Calculated properties

r2SCAN+rVV10 predicts that GdUTe6 [Amm2] has a first-neighbor distance r(Te–Te) of 3.08 Å, a minimum Gd–Te interatomic distance of 3.22 Å and a minimum U–Te interatomic distance of 3.22 Å.
DFT-r2SCAN predicts that NiIr2 [I4/mmm] has an ε″ (interband, 3 eV) of 17 and an ε″ (interband, 5 eV) of 5.8.
r2SCAN+U gives Sr8Fe2Ru2O13 [C2/m] a mean Bader atomic volume of strontium of 16.5 Å³, a mean Bader atomic volume of iron of 8.7 Å³, a mean Bader atomic volume of ruthenium of 18.1 Å³ and a mean Bader atomic volume of oxygen of 14.1 Å³.
DFT-r2SCAN predicts that Sr3Tc2O7 [I4/mmm] has a formation energy from the elements of -2.54 eV per atom.
DFT-r2SCAN predicts that CaZnGa6 [P4/mmm] has a formation energy from the elements of -0.26 eV per atom.
DFT-r2SCAN predicts that La2Ir4AlSn3 [P-4m2] has a small-sphere absorption in water over the 400–700 nm range of 17 μm²/μm³ and a small-sphere absorption in water over the 700–1350 nm range of 6.2 μm²/μm³.
DFT-r2SCAN gives Cu5Zn [C2/m] a Cu 3d partial density of states at the Fermi level per eV per Cu atom of 0.090 and a Zn 3d partial density of states at the Fermi level per eV per Zn atom of 0.008.
r2SCAN+rVV10 predicts that C10H10CuN2O4 [P-1] has an electron DOS mass mde of 17 m_e, an effective conduction band density of states (300 K) of 1.7e+21 cm^-3, a ΔE to next CB (same spin) of 0.41 eV, a hole density-of-states effective mass of 21 m_e, a hole effective density of states (Nv) at 300 K of 2.5e+21 cm^-3 and a separation of the two highest valence bands in the VBM spin channel of 0.35 eV.
DFT-r2SCAN gives La12YAl3 [P4/mmm] an occupation n_3p per Al atom of 2.1 and an occupied Al 3p band center relative to the Fermi level of -1.19 eV.
DFT-r2SCAN gives Na4CmO4 [C2/m] an electron effective mass at 19° from [101] of 1.9 m_e, an electron effective mass at 4° from [10−1] of 9.8 m_e and a me*[010] of 15 m_e.
DFT-r2SCAN gives Zr4V3Mn5 [Amm2] a bulk elastic modulus of 76 GPa.
DFT-r2SCAN gives SrCuIrO5 [C2/c] an inverse volume compressibility of 102 GPa.